Simulation summary

the reaction Mo(CH2CHCH2)4(g) + (CH3)3CNH2(g) → Mo(s) + 14/3 CH3CHCH2(g) + CH3CN(g) by RPBE//rev-vdW-DF2 (remark: this method missed its lab check, putting depositions too far uphill) → electronic reaction energy -1.17 eV, reaction free energy with each gas at 1 bar (200 °C) -4.99 eV, reaction free energy with each gas at 1 bar (300 °C) -5.72 eV, reaction free energy with each gas at 1 bar (400 °C) -6.44 eV
reaction Ni(iPr-dad)2(g) + Si2H6(g) → NiSi2(s) + 4 CH3C(CH2)NH2(g) + 2 C2H4(g) + H2(g), iPr-dad: 1,4-diisopropyl-1,4-diazabutadiene by r2SCAN+rVV10//rev-vdW-DF2 (remark: this method missed its lab check, putting depositions too far uphill) → electronic reaction energy 0.37 eV, reaction free energy with each gas at 1 bar (200 °C) -3.70 eV, reaction free energy with each gas at 1 bar (300 °C) -4.54 eV, reaction free energy with each gas at 1 bar (400 °C) -5.37 eV
reaction NiCl2(g) → Ni(s) + Cl2(g) by r2SCAN+rVV10//rev-vdW-DF2 (remark: this method missed its lab check, putting depositions too far uphill) → electronic reaction energy 0.85 eV, reaction free energy with each gas at 1 bar (200 °C) 1.03 eV, reaction free energy with each gas at 1 bar (300 °C) 1.07 eV, reaction free energy with each gas at 1 bar (400 °C) 1.11 eV
the reaction 2 Al(C2H5)3(g) + 1/2 [RhCl3]2(g) → RhAl(s) + AlCl3(g) + 3 C2H4(g) + 3 C2H6(g) by rev-vdW-DF2 (remark: this method missed its lab check, putting depositions too far uphill) → electronic reaction energy -6.45 eV, reaction free energy with each gas at 1 bar (200 °C) -9.14 eV, reaction free energy with each gas at 1 bar (300 °C) -9.66 eV, reaction free energy with each gas at 1 bar (400 °C) -10.17 eV
reaction Ru(C6H6)(tmm)(g) + 2 (CH3)3CNH2(g) → Ru(s) + 8 C2H4(g) + 2 HCN(g), tmm: trimethylenemethane by rev-vdW-DF2 (remark: this method missed its lab check, putting depositions too far uphill) → electronic reaction energy 7.81 eV, reaction free energy with each gas at 1 bar (200 °C) 1.47 eV, reaction free energy with each gas at 1 bar (300 °C) 0.30 eV, reaction free energy with each gas at 1 bar (400 °C) -0.85 eV
the reaction 5 Rh(acac)(CO)2(g) + 3 SiHCl3(g) + 11/2 H2(g) → Rh5Si3(s) + 5 CH3CCH(g) + 5 CH2CO(g) + 10 CO(g) + 9 HCl(g) + 5 H2O(g), acac: acetylacetonate by RPBE//rev-vdW-DF2 (remark: this method missed its lab check, putting depositions too far uphill) → electronic reaction energy 20.32 eV, reaction free energy with each gas at 1 bar (200 °C) 3.56 eV, reaction free energy with each gas at 1 bar (300 °C) 0.34 eV, reaction free energy with each gas at 1 bar (400 °C) -2.84 eV
reaction Ni(PF3)4(g) + SiH3N(CH3)2(g) → NiSi(s) + 4 PF3(g) + CH3NCH2(g) + 2 H2(g) by optB88-vdW//rev-vdW-DF2 (remark: this method missed its lab check, putting depositions too far uphill) → electronic reaction energy 2.33 eV, reaction free energy with each gas at 1 bar (200 °C) -1.54 eV, reaction free energy with each gas at 1 bar (300 °C) -2.24 eV, reaction free energy with each gas at 1 bar (400 °C) -2.94 eV
reaction Sc(acac)3(g) + 3 [AlH(CH3)2]2(g) → Al3Sc(s) + 3 Al(acac)(CH3)2(g) + 6 CH4(g), acac: acetylacetonate by optB88-vdW//rev-vdW-DF2 (remark: this method missed its lab check, putting depositions too far uphill) → electronic reaction energy -3.40 eV, reaction free energy with each gas at 1 bar (200 °C) -5.61 eV, reaction free energy with each gas at 1 bar (300 °C) -6.14 eV, reaction free energy with each gas at 1 bar (400 °C) -6.64 eV
the reaction 3 Mo(CO)6(g) + 1/3 Si3H8(g) → Mo3Si(s) + 18 CO(g) + 4/3 H2(g) by r2SCAN+rVV10//rev-vdW-DF2 (remark: this method missed its lab check, putting depositions too far uphill) → electronic reaction energy 14.17 eV, reaction free energy with each gas at 1 bar (200 °C) 2.44 eV, reaction free energy with each gas at 1 bar (300 °C) 0.21 eV, reaction free energy with each gas at 1 bar (400 °C) -1.99 eV
the reaction TaCp(CO)4(g) + 2 SiCl4(g) + 13/2 H2(g) → TaSi2(s) + 5/2 C2H4(g) + 4 CO(g) + 8 HCl(g) by RPBE//rev-vdW-DF2 (remark: this method missed its lab check, putting depositions too far uphill) → electronic reaction energy 7.08 eV, reaction free energy with each gas at 1 bar (200 °C) 3.14 eV, reaction free energy with each gas at 1 bar (300 °C) 2.29 eV, reaction free energy with each gas at 1 bar (400 °C) 1.46 eV
reaction Rh(hfac)(CO)2(g) + 4 O3(g) + 1/2 H2(g) → Rh(s) + CF3CHO(g) + CF2O(g) + 2 CO2(g) + 2 CO(g) + 4 O2(g) + HF(g), hfac: hexafluoroacetylacetonate by rev-vdW-DF2 (remark: this method missed its lab check, putting depositions too far uphill) → electronic reaction energy -12.01 eV, reaction free energy with each gas at 1 bar (200 °C) -16.19 eV, reaction free energy with each gas at 1 bar (300 °C) -17.04 eV, reaction free energy with each gas at 1 bar (400 °C) -17.87 eV
the reaction Ir(CH2CHCHCH2)Cp(g) + 5/4 NH3(g) → Ir(s) + 3/4 CpH(g) + CH2CHCHCH2(g) + 5/4 HCN(g) + 3/2 H2(g) by rev-vdW-DF2 (remark: this method missed its lab check, putting depositions too far uphill) → electronic reaction energy 1.88 eV, reaction free energy with each gas at 1 bar (200 °C) -0.23 eV, reaction free energy with each gas at 1 bar (300 °C) -0.58 eV, reaction free energy with each gas at 1 bar (400 °C) -0.93 eV
balanced reaction 2 RuH$_{2}$(PF$_{3}$)$_{4}$ + 6 SiH$_{3}$Cl → Ru$_{2}$Si$_{3}$ + 8 PF$_{3}$ + 3 SiCl$_{2}$ + 11 H$_{2}$ (solid Ru$_{2}$Si$_{3}$, all other species gaseous) by r2SCAN+rVV10//rev-vdW-DF2 (remark: this method missed its lab check, putting depositions too far uphill) → electronic reaction energy 7.70 eV, reaction free energy with each gas at 1 bar (200 °C) -2.28 eV, reaction free energy with each gas at 1 bar (300 °C) -4.14 eV, reaction free energy with each gas at 1 bar (400 °C) -5.99 eV
gas-to-solid reaction forming one TiSi$_{2}$(s) from Ti(CH$_{3}$)Cl$_{3}$(g) and 2 SiH$_{3}$CH$_{3}$(g), with 3 CH$_{4}$(g) and 3 HCl(g) as by-products by rev-vdW-DF2 (remark: this method missed its lab check, putting depositions too far uphill) → electronic reaction energy 0.36 eV, reaction free energy with each gas at 1 bar (200 °C) -0.92 eV, reaction free energy with each gas at 1 bar (300 °C) -1.22 eV, reaction free energy with each gas at 1 bar (400 °C) -1.51 eV
the reaction NbI5(g) + 13/2 SiH2I2(g) → NbSi2(s) + 9/2 SiI4(g) + 13/2 H2(g) by optB88-vdW//rev-vdW-DF2 (remark: this method missed its lab check, putting depositions too far uphill) → electronic reaction energy -1.44 eV, reaction free energy with each gas at 1 bar (200 °C) -2.74 eV, reaction free energy with each gas at 1 bar (300 °C) -2.97 eV, reaction free energy with each gas at 1 bar (400 °C) -3.21 eV
reaction WCl5(g) + 3/2 Si3H8(g) → WSi2(s) + 5/2 SiCl2(g) + 6 H2(g) by RPBE//rev-vdW-DF2 (remark: this method missed its lab check, putting depositions too far uphill) → electronic reaction energy -0.90 eV, reaction free energy with each gas at 1 bar (200 °C) -4.44 eV, reaction free energy with each gas at 1 bar (300 °C) -5.10 eV, reaction free energy with each gas at 1 bar (400 °C) -5.76 eV
reaction Ni(CH2CHCH2)Cp(g) + 3 AlH3(N(CH3)3)(g) → NiAl3(s) + 3/2 CpH(g) + 3 N(CH3)3(g) + 4 H2(g) + 1/2 CH4(g) by optB88-vdW//rev-vdW-DF2 (remark: this method missed its lab check, putting depositions too far uphill) → electronic reaction energy -1.89 eV, reaction free energy with each gas at 1 bar (200 °C) -4.87 eV, reaction free energy with each gas at 1 bar (300 °C) -5.46 eV, reaction free energy with each gas at 1 bar (400 °C) -6.05 eV
reaction 3 IrF6(g) + 35/4 SiH4(g) → Ir3Si5(s) + 15/4 SiF4(g) + 16 H2(g) + 3 HF(g) by optB88-vdW//rev-vdW-DF2 (remark: this method missed its lab check, putting depositions too far uphill) → electronic reaction energy -42.04 eV, reaction free energy with each gas at 1 bar (200 °C) -47.81 eV, reaction free energy with each gas at 1 bar (300 °C) -48.95 eV, reaction free energy with each gas at 1 bar (400 °C) -50.13 eV
the reaction MoO2Cl2(g) + 5 SiH2I2(g) → MoSi2(s) + SiCl2(g) + 2 SiO(g) + 5 H2(g) + 10 I(g) by rev-vdW-DF2 (remark: this method missed its lab check, putting depositions too far uphill) → electronic reaction energy 19.05 eV, reaction free energy with each gas at 1 bar (200 °C) 12.77 eV, reaction free energy with each gas at 1 bar (300 °C) 11.50 eV, reaction free energy with each gas at 1 bar (400 °C) 10.24 eV
reaction 3 NbSi2(s) + NbH3Cp2(g) → 4 NbC(s) + 6 SiC(s) + 13/2 H2(g) by optB88-vdW//rev-vdW-DF2 (remark: this method missed its lab check, putting depositions too far uphill) → electronic reaction energy -5.25 eV, reaction free energy with each gas at 1 bar (200 °C) -9.25 eV, reaction free energy with each gas at 1 bar (300 °C) -9.82 eV, reaction free energy with each gas at 1 bar (400 °C) -10.40 eV
reaction TiBr4(g) + 2 SiHCl3(g) + 2 H2(g) → TiSi(s) + SiCl4(g) + 4 HBr(g) + 2 HCl(g) by optB88-vdW//rev-vdW-DF2 (remark: this method missed its lab check, putting depositions too far uphill) → electronic reaction energy 5.30 eV, reaction free energy with each gas at 1 bar (200 °C) 4.03 eV, reaction free energy with each gas at 1 bar (300 °C) 3.78 eV, reaction free energy with each gas at 1 bar (400 °C) 3.54 eV
reaction 12/7 Ni2Si(s) + Ni(CH2CHCH2)2(g) → 1/7 Ni31Si12(s) + 7/2 C(s) + 5/2 CH4(g) by optB88-vdW//rev-vdW-DF2 (remark: this method missed its lab check, putting depositions too far uphill) → electronic reaction energy -4.08 eV, reaction free energy with each gas at 1 bar (200 °C) -4.86 eV, reaction free energy with each gas at 1 bar (300 °C) -5.01 eV, reaction free energy with each gas at 1 bar (400 °C) -5.15 eV
reaction 2 NiCp2(g) + SiCl4(g) + 4 H2(g) → Ni2Si(s) + 4 CpH(g) + 4 HCl(g) by rev-vdW-DF2 (remark: this method missed its lab check, putting depositions too far uphill) → electronic reaction energy -0.49 eV, reaction free energy with each gas at 1 bar (200 °C) -1.27 eV, reaction free energy with each gas at 1 bar (300 °C) -1.49 eV, reaction free energy with each gas at 1 bar (400 °C) -1.69 eV
the reaction 11 AlH3(N(CH3)3)(g) + RuF5(g) → RuAl6(s) + 5 AlF(g) + 11 N(CH3)3(g) + 33/2 H2(g) by RPBE//rev-vdW-DF2 (remark: this method missed its lab check, putting depositions too far uphill) → electronic reaction energy -8.36 eV, reaction free energy with each gas at 1 bar (200 °C) -21.40 eV, reaction free energy with each gas at 1 bar (300 °C) -23.93 eV, reaction free energy with each gas at 1 bar (400 °C) -26.47 eV